Relaxed structures from a DFT study of Tc on Si's site in SiO2 (P3221)

They can include metastable forms, forms that only their symmetry keeps from distorting, and reference structures, such as a clean host or a free molecule. Many lattices were held, and may come from another functional. Learned potentials proposed many of the starting structures, and made any amorphous part.

A supercell with the defect (96 O, 47 Si and 1 Tc atoms, net moment 3 μB), relaxed in HSE06:
144
Lattice="-12.2981 4.2602 0 -2.4596 -12.7805 0 7.3788 4.2602 10.8321" pbc="T T T"
Si -6.075 -10.53 0.001
Tc -13.341 -6.048 0.001
Si -8.427 -6.3 0.056
O -11.542 -6.314 0.502
O -2.166 -6.032 0.516
O -4.621 -10.298 0.647
O -6.93 -6.026 0.584
O -4.634 -1.758 0.639
O -7.085 2.501 0.64
O -9.566 -1.765 0.68
O -12.002 2.542 0.655
O -12.042 -2.541 1.118
O -2.169 -2.471 1.149
O -9.546 1.745 1.136
O -4.54 -6.746 1.195
O -7.093 -2.489 1.151
O -4.626 1.757 1.156
O -2.14 -10.965 1.341
O -9.218 -6.841 1.363
Si -1.209 -6.513 1.727
Si -6.007 -6.513 1.82
Si -8.537 -2.254 1.822
Si -3.624 -2.244 1.799
Si -10.989 2.016 1.794
Si -6.076 2.015 1.801
Si -3.659 -10.735 1.857
Si -10.746 -6.665 1.852
O -1.717 -7.891 2.397
O -11.523 0.634 2.423
O -11.352 -7.995 2.523
O -6.532 -7.885 2.481
O -9.04 -3.636 2.471
O -4.131 -3.617 2.468
O -6.599 0.644 2.459
O -1.71 0.659 2.488
O -10.858 -5.472 2.938
O -1.14 -5.365 2.86
O -5.978 3.144 2.947
O -3.642 -9.596 3.001
O -5.986 -5.381 2.972
O -8.45 -1.133 2.977
O -3.559 -1.129 2.963
O 1.413 -1.13 2.954
Si -7.494 -8.517 3.615
Si -2.631 -8.49 3.593
Si -9.98 -4.297 3.602
Si -0.179 -4.27 3.552
Si -5.065 -4.235 3.629
Si -7.519 0.012 3.62
Si -2.629 -0.002 3.633
Si -9.944 4.249 3.624
O -3.515 -7.32 4.244
O -10.989 -3.204 4.218
O -1.082 -3.128 4.238
O 1.424 1.164 4.21
O -8.437 -7.387 4.267
O -6.009 -3.106 4.287
O -8.471 1.138 4.269
O -3.579 1.104 4.31
O -1.68 -9.137 4.726
O 0.738 -4.95 4.688
O -9.045 -4.884 4.779
O -4.132 -4.846 4.796
O -6.563 -0.594 4.77
O -1.663 -0.629 4.762
O -9.096 3.627 4.844
O -4.133 3.614 4.789
Si -8.528 -6.267 5.422
Si 1.267 -6.314 5.35
Si -3.605 -6.229 5.424
Si -6.069 -1.974 5.438
Si -1.13 -2.007 5.398
Si -8.549 2.243 5.442
Si 1.304 2.267 5.381
Si -3.642 2.234 5.458
O -9.555 -1.818 5.939
O 0.325 -1.763 6.041
O -7.08 -6.02 6.076
O -2.157 -5.99 6.08
O -4.613 -1.762 6.096
O -7.09 2.502 6.065
O -2.193 2.452 6.121
O 2.744 2.515 6.058
O 0.285 1.749 6.523
O -4.615 -6.777 6.556
O 0.296 -6.769 6.556
O -2.127 -2.497 6.564
O 2.76 -2.534 6.606
O -7.097 -2.416 6.599
O -4.654 1.743 6.617
O -7.091 6.013 6.564
Si -6.062 -6.533 7.216
Si -1.147 -6.517 7.222
Si -3.577 -2.281 7.22
Si -8.586 -2.2 7.17
Si 1.306 -2.24 7.235
Si -6.109 2.011 7.246
Si -1.139 1.97 7.241
Si 3.758 2.018 7.211
O -4.044 -3.699 7.826
O -1.669 -7.902 7.855
O 3.246 -7.83 7.873
O 0.763 -3.608 7.881
O -1.606 0.586 7.929
O -6.668 0.658 7.92
O 3.243 0.652 7.889
O -4.122 4.87 7.865
O 3.639 -5.255 8.244
O -5.965 -5.415 8.371
O -1.059 -5.415 8.395
O -3.496 -1.18 8.404
O 1.368 -1.093 8.37
O -1.049 3.101 8.389
O -6.032 3.153 8.381
O 3.85 3.154 8.35
Si 2.32 -8.495 9.012
Si -5.012 -4.274 8.983
Si -0.138 -4.265 9.041
Si 4.499 -4.105 8.967
Si 2.274 0.061 9.035
Si -5.06 4.259 9.026
Si -0.142 4.27 9.023
Si -2.549 -0.057 9.073
O -5.963 -3.069 9.497
O 3.592 -2.87 9.481
O 1.318 1.217 9.623
O -1.091 5.413 9.643
O 1.363 -7.386 9.675
O -1.081 -3.151 9.719
O -3.512 1.072 9.705
O -5.971 5.404 9.691
O -4.135 -4.878 10.189
O 0.813 -4.88 10.188
O -4.122 3.595 10.158
O 0.779 3.693 10.216
O 5.72 3.651 10.158
O 5.16 -4.668 10.317
O -1.649 -0.68 10.262
O 3.16 -0.484 10.277
Si 3.705 -1.914 10.788
Si -3.617 2.226 10.829
Si 1.285 2.292 10.828
Si 6.229 2.281 10.83
Si -1.157 6.516 10.82
